{"compound": "tetragonal Sc3Mg2Zr", "space_group": "P4/mmm, No. 123", "method": "DFT (r2SCAN)", "shear modulus [GPa]": 33, "elastic modulus (E) [GPa]": 84}
{"compound": "rhombohedral VCo4Be3", "space_group": "R-3m, No. 166", "method": "DFT (r2SCAN)", "shear modulus [GPa]": 130, "elastic modulus (E) [GPa]": 322}